Computed values

orthorhombic IrLaPdSb2 [Cmme, No. 67], lead at the antimony position (PbSb) (4-fold site), sublattice concentration 1/12 / DFT (PBEsol) / ΔE_sub 1.19 eV
VAl2Cl8 [C2/c], neutral V-on-Al antisite, 44-atom cell / DFT (r2SCAN) / total spin moment per cell 14 μB / largest atomic spin magnetic moment 2.607 μB
tetragonal HfMn2Ta [P4/mmm, No. 123], (1 1 0) surface plane, 4.3 Å thick / DFT (r2SCAN) (remark: doubtful: it includes the strain energy of another functional's geometry) / γ_surf 2.17 J/m²
triclinic O14P4SrV2 [P-1, No. 2], chlorine at the oxygen position (Cl_O) (site 5 of 7), sublattice concentration 1/28 / DFT (r2SCAN) / unit cell dimension a 4.909 Å / lattice parameter b 7.217 Å / unit-cell parameter c 7.908 Å / avg. dopant–NN distance 2.017 Å / relative variation of the volume per atom 3.142 %
HfS3 [P21/m], Na substituting for Hf, 1 in 8 / LAK / total spin moment per cell 1 μB / largest atomic spin magnetic moment 0.179 μB
orthorhombic GaIr2Y5 [Fmmm, No. 69], tin at the gallium position (SnGa), sublattice concentration 1/4 / DFT (r2SCAN) / unit cell dimension a 10.90 Å / lattice parameter b 10.90 Å / unit-cell parameter c 13.36 Å / average nearest-neighbor distance at the 10-coordinate dopant site 3.303 Å / relative variation of the volume per atom 0.978 %
monoclinic HfPtSe3Te [Cm, No. 8], free-standing 2D crystal, 2L / HISS (remark: doubtful) / conduction band minimum below the vacuum level 4.55 eV
triclinic ordered CuAl0.75Ga0.25Se0.5Te1.5 [P1, No. 1] / DFT (PBEsol) / energy relative to the composition-weighted average of Cu2Ga2SeTe3 and Cu2Al2SeTe3 in their Cm forms -0.743 meV atom⁻¹
tetragonal CoIr5Rh4 [P4/mmm, No. 123], (1 1 0) surface plane, 7.6 Å thick / DFT (PBEsol) / work function 5.41 eV
tetragonal ordered In0.25Ga0.25Al0.5Sb [I-4, No. 82], thallium at the indium position (TlIn), sublattice concentration 1/5 / DFT (r2SCAN) / unit cell dimension a 6.259 Å / unit-cell parameter c 12.53 Å / average nearest-neighbor distance at the 4-coordinate dopant site 2.857 Å / relative variation of the volume per atom 0.253 %
orthorhombic CsI3Yb [Pnma, No. 62], (1 0 0) surface plane, 8.6 Å thick / DFT (PBEsol) / conduction band minimum below the vacuum level 2.48 eV
Pt2Sn5, (10-11)-oriented film, roughly 8 Å in thickness, outermost Sn sites occupied by Ga / DFT (r2SCAN) / electronic DOS in a window of about ±0.2 eV centered on the Fermi energy 0.490 states/eV per atom
tetragonal CN2Ti6 [P42/mnm, No. 136], (0 0 1) surface plane, 9.1 Å thick / DFT (r2SCAN) / γ_surf 2.88 J/m²
trigonal KNb2O9Rb2Ta [P3m1, No. 156] / DFT (LDA) / ΔHf -2.94 eV per atom
trigonal Ag7Au3In2 [P3m1, No. 156], lithium at the silver position (LiAg) (site 1 of 7), sublattice concentration 1/28 / PET-MAD-S 1.6 (machine-learned potential) / ΔE_sub -0.78 eV
tetragonal ordered CdS0.2Te0.8 [I-4m2, No. 119], (1 0 0) surface plane, 9.0 Å thick / hybrid DFT (HSE06) / calculated direct gap Eg,dir 2.021 eV